Compound; Space group; Functional; Remark; ω_max(Γ) [cm^-1]
Na2LiRbSeS; Imm2; MACE-MPA-0 (machine-learned potential); without LO-TO splitting; 372